Computed values

La3YSe6 (space group Ia-3), Ca_La center
functional: r2SCAN, against HSE06's band edges
dopant acceptor level above the valence-band top: 0.49 eV
defect's deepest level, from the nearer band edge: 0.49 eV

Be4BPS4 (space group R3m), Li_Be center
functional: r2SCAN, against HSE06's band edges
dopant acceptor level above the valence-band top: 0.15 eV
defect's deepest level, from the nearer band edge: 0.15 eV

Ba2GaSbO6 (space group Fm-3m), K_Ba center
functional: r2SCAN, against HSE06's band edges
dopant acceptor level above the valence-band top: 0.50 eV
defect's deepest level, from the nearer band edge: 0.50 eV

LiPtRhO4 (space group Imma), N on O's site
functional: r2SCAN, against HSE06's band edges
dopant acceptor level above the valence-band top: 1.34 eV
defect's deepest level, from the nearer band edge: 1.34 eV

NaBeAlTe3 (space group Cc), Li_Be center
functional: r2SCAN+rVV10, against HSE06's band edges
dopant acceptor level above the valence-band top: 0.50 eV
defect's deepest level, from the nearer band edge: 0.50 eV

TlInO2 (space group R-3m), Cd on In's site
functional: a hydrogen-like model (on r2SCAN's band mass)
remark: a hydrogen-like estimate
dopant acceptor level above the valence-band top: 0.00 eV
defect's deepest level, from the nearer band edge: 0.00 eV

C8H (space group P-3m1), B_C center
functional: r2SCAN+rVV10, against HSE06's band edges
dopant acceptor level above the valence-band top: 0.35 eV
defect's deepest level, from the nearer band edge: 0.35 eV

ZnBe3Se4 (space group Pmn2_1), Li_Be center
functional: r2SCAN+rVV10, against HSE06's band edges
dopant acceptor level above the valence-band top: 0.46 eV
defect's deepest level, from the nearer band edge: 0.46 eV

Sr2IrTaO6 (space group P2_1/c), Na_Sr center
functional: r2SCAN, against HSE06's band edges
dopant acceptor level above the valence-band top: 0.39 eV
defect's deepest level, from the nearer band edge: 0.39 eV

LiCu2TaSe4 (space group P-42m), Hf on Ta's site
functional: r2SCAN, against HSE06's band edges
dopant acceptor level above the valence-band top: 0.15 eV
defect's deepest level, from the nearer band edge: 0.15 eV